[r2SCAN meta-GGA] orthorhombic SnPd3Ba (Imma): reflectance trough wavelength = 620 nm, dip reflectance = 48 %
[r2SCAN+rVV10] triclinic Rb2SiTe2S (P-1): silicon electric field gradient (Vzz) = -2.29 ×10²¹ V/m², quadrupole asymmetry parameter for silicon = 0.93, sulfur electric field gradient (Vzz) = -13.1 ×10²¹ V/m², quadrupole asymmetry parameter for sulfur = 0.50, absolute value of the nuclear quadrupole coupling constant of sulfur = 22.0 MHz, S NQR frequency ν_NQR (highest line) = 11.5 MHz